According to r²SCAN, orthorhombic V6PtGa5 (space group #71) has a shear modulus of 57.7 GPa, a Young's modulus of 152 GPa, a Poisson ratio of 0.31, a density of 8.22 g/cm³, a hydrostatic bulk modulus of 134 GPa and a universal anisotropy index of 8.6.